First-principles data

Crystal, Symmetry, System, Functional, Remark, Result
O2IF, Cc, -, LDA, doubtful: it includes the strain energy of another functional's geometry, E_f -0.80 eV atom⁻¹
CAl4Cl6O, R3m, -, HSE06+D3, -, length of lattice vector a 12.61 Å; lattice parameter c 7.156 Å; density 1.764 g/cm³; average distance from each atom to its closest neighbor 1.944 Å; shortest bond length from O to its first coordination sphere 1.131 Å; maximum distance from O to its first-shell neighbors 1.131 Å
Y2BiO2, I4/mmm, 2.5 GPa, LDA, -, mean atomic volume 18.6 A^3/atom
PdAg2CuSn2, Immm, constrained to the NiAg2CuSn2 lattice, PBEsol, -, computed band-gap energy 0.00 eV
NbCoSe2, P-4m2, "biaxial ε∥ = +3.6%, (001) plane", vdW-DF-cx, -, net magnetization 0.11 μB/atom
CaNi2Sb2, C2/m, -, WC, -, computed band-gap energy 0.00 eV
MoMnFeGa, F-43m, -, vdW-DF-C09, -, lowest ω_opt(Γ) (< 0 if imaginary) 180.7 cm⁻¹
YIrFeB2, I-4m2, -, r2SCAN+rVV10, -, mean atomic volume 13.2 A^3/atom
LaAuSe2, Pc, -, r2SCAN, -, mean atomic volume 31.6 A^3/atom
CdTiTeO6, P312, -, PBEsol, -, mean atomic volume 12.3 A^3/atom
indium germanate, P43212, -, r2SCAN, -, E_f -1.81 eV atom⁻¹
Al6N2P3As, P3m1, "biaxial ε∥ = +2%, (0001) plane", PET-OMat-S (machine-learned potential), -, E(ε) − E(0) 7.407 meV/atom; average in-plane stress (σxx + σyy)/2 (tensile > 0) 3.320 GPa
C18H12N2S2, P-1, 2 GPa, rVV10, -, mean atomic volume 9.5 A^3/atom
Sn5Ge10Pb, P3m1, "biaxial ε∥ = -2%, (0001) plane", r2SCAN, -, εzz (z normal to the (0001) plane) 0.886 %
copper(I) dicyanamide, Cmcm, -, HSE06+D3(BJ), -, electron band mass 0.38 m_e
gadolinium orthogallate, Pm-3m, -, HSE06, doubtful: the result may have an error that comes from the set-up or the analysis, median optical transition energy 12.24 eV
BaAgGa3, I4mm, -, PBEsol+SOC, -, density of states within about 0.2 eV of the Fermi energy 0.421 states/eV per atom
ZrIr2Pd, P4/mmm, -, PET-OMAD-S (machine-learned potential), -, elastic tensor component C44 157.8 GPa; Poisson's ratio (Voigt–Reuss–Hill average) 0.264; isotropic aggregate VP 5.145 km s⁻¹; polycrystalline transverse sound velocity 2.913 km s⁻¹; θD^el 388.6 K
TaNbS5, P4/nmm, -, MACE-MPA-0 (machine-learned potential), doubtful: it relaxed to a cell whose proportions differ from the given one's by over 8%, elastic tensor component C44 12.24 GPa; Poisson's ratio (Voigt–Reuss–Hill average) 0.323; isotropic aggregate VP 3.824 km s⁻¹; polycrystalline transverse sound velocity 1.957 km s⁻¹; θD^el 216.5 K
CuFeBi, P4/nmm, -, vdW-DF-C09, -, density of states within about 0.2 eV of the Fermi energy 0.392 states/eV per atom; spin polarisation near the Fermi level -7.73 %; largest on-site spin moment 2.437 μB
CrFePt6, P4/mmm, -, LDA (VWN), -, net magnetization 0.89 μB/atom
VCo2Ga, Pm-3m, -, PET-OMat-S (machine-learned potential), -, bulk modulus B0 173 GPa
cubic copper nitride, -, applied [001]–[110] shear of +3.6%, LDA, -, E(ε) − E(0) 1.000 meV/atom; stress in shear 0.689 GPa
K2SI3Br3, Fmm2, "biaxial ε∥ = +2.4%, (001) plane", PET-OMat-S (machine-learned potential), -, mean atomic volume 37.4 A^3/atom